formula; symmetry; method; result
CrRu2MoN4; No. 164; SevenNet-0 (machine-learned potential); "elastic stiffness coefficient c44 13.55 GPa; Voigt-Reuss-Hill Poisson ratio ν_VRH 0.382"
InGa4NAs4; R3m; PET-MAD-S 1.6 (machine-learned potential); "elastic stiffness coefficient c44 35.43 GPa; Voigt-Reuss-Hill Poisson ratio ν_VRH 0.257; empirically predicted hardness HV 6.310 GPa; longitudinal wave speed cL in a polycrystal 4.802 km s⁻¹; polycrystalline shear wave velocity 2.748 km s⁻¹; elastic Debye temperature θD 328.3 K"
Pt8Cu; No. 139; GFN1-xTB (tight binding); "elastic stiffness coefficient c44 12.49 GPa; Voigt-Reuss-Hill Poisson ratio ν_VRH 0.458; longitudinal wave speed cL in a polycrystal 3.320 km s⁻¹; polycrystalline shear wave velocity 0.922 km s⁻¹; elastic Debye temperature θD 122.2 K"
Nb2V2C3N; R-3m; PET-MAD-S 1.6 (machine-learned potential); "elastic stiffness coefficient c44 166.2 GPa; Voigt-Reuss-Hill Poisson ratio ν_VRH 0.280; longitudinal wave speed cL in a polycrystal 7.794 km s⁻¹; polycrystalline shear wave velocity 4.307 km s⁻¹; elastic Debye temperature θD 661.1 K"
Nb5Au2; No. 139; PET-OMat-S (machine-learned potential); "elastic stiffness coefficient c44 5.94 GPa; Voigt-Reuss-Hill Poisson ratio ν_VRH 0.442"
Co3PtCu; No. 160; EAM (force field); "elastic stiffness coefficient c44 48.92 GPa; Voigt-Reuss-Hill Poisson ratio ν_VRH 0.351; longitudinal wave speed cL in a polycrystal 4.390 km s⁻¹; polycrystalline shear wave velocity 2.104 km s⁻¹; elastic Debye temperature θD 306.9 K"
SrMg4Ag5; No. 123; GGA-PBEsol; "elastic stiffness coefficient c44 29.90 GPa; Voigt-Reuss-Hill Poisson ratio ν_VRH 0.325; longitudinal wave speed cL in a polycrystal 3.838 km s⁻¹; polycrystalline shear wave velocity 1.954 km s⁻¹; elastic Debye temperature θD 241.7 K"
MgLaAgSn2; No. 119; PET-MAD-S 1.6 (machine-learned potential); "elastic stiffness coefficient c44 23.15 GPa; Voigt-Reuss-Hill Poisson ratio ν_VRH 0.322; longitudinal wave speed cL in a polycrystal 3.809 km s⁻¹; polycrystalline shear wave velocity 1.950 km s⁻¹; elastic Debye temperature θD 221.3 K"
V4MoSi3; No. 140; SevenNet-l3i5 (machine-learned potential); "elastic stiffness coefficient c44 49.35 GPa; Voigt-Reuss-Hill Poisson ratio ν_VRH 0.355; longitudinal wave speed cL in a polycrystal 6.954 km s⁻¹; polycrystalline shear wave velocity 3.295 km s⁻¹; elastic Debye temperature θD 463.9 K"
MgZn5S5Se; No. 156; SevenNet-l3i5 (machine-learned potential); "elastic stiffness coefficient c44 21.75 GPa; Voigt-Reuss-Hill Poisson ratio ν_VRH 0.325; longitudinal wave speed cL in a polycrystal 5.083 km s⁻¹; polycrystalline shear wave velocity 2.587 km s⁻¹; elastic Debye temperature θD 311.5 K"
Y2OsPt3Si4; P-4m2; SevenNet-l3i5 (machine-learned potential); "elastic stiffness coefficient c44 41.38 GPa; Voigt-Reuss-Hill Poisson ratio ν_VRH 0.383; longitudinal wave speed cL in a polycrystal 4.678 km s⁻¹; polycrystalline shear wave velocity 2.039 km s⁻¹; elastic Debye temperature θD 265.5 K"
BaMg2LaCo; No. 123; SevenNet-l3i5 (machine-learned potential); "elastic stiffness coefficient c44 7.16 GPa; Voigt-Reuss-Hill Poisson ratio ν_VRH 0.357; longitudinal wave speed cL in a polycrystal 3.313 km s⁻¹; polycrystalline shear wave velocity 1.562 km s⁻¹; elastic Debye temperature θD 169.4 K"
AgIn3Sb2Te2; No. 115; GGA-PBEsol; "elastic stiffness coefficient c44 22.47 GPa; Voigt-Reuss-Hill Poisson ratio ν_VRH 0.328; longitudinal wave speed cL in a polycrystal 3.366 km s⁻¹; polycrystalline shear wave velocity 1.703 km s⁻¹; elastic Debye temperature θD 175.7 K"
Sr2BaPBi; No. 123; PET-MAD-S 1.6 (machine-learned potential); "elastic stiffness coefficient c44 14.11 GPa; Voigt-Reuss-Hill Poisson ratio ν_VRH 0.201; longitudinal wave speed cL in a polycrystal 3.596 km s⁻¹; polycrystalline shear wave velocity 2.200 km s⁻¹; elastic Debye temperature θD 210.4 K"
Li2MgCdP2; No. 115; MACE-MPA-0+D3(BJ) (machine-learned potential); "elastic stiffness coefficient c44 39.67 GPa; Voigt-Reuss-Hill Poisson ratio ν_VRH 0.260; longitudinal wave speed cL in a polycrystal 5.904 km s⁻¹; polycrystalline shear wave velocity 3.362 km s⁻¹; elastic Debye temperature θD 427.4 K"
SrPt2Zn3; No. 191; PET-OMat-S (machine-learned potential); "elastic stiffness coefficient c44 41.34 GPa; Voigt-Reuss-Hill Poisson ratio ν_VRH 0.313; longitudinal wave speed cL in a polycrystal 3.685 km s⁻¹; polycrystalline shear wave velocity 1.923 km s⁻¹; elastic Debye temperature θD 240.3 K"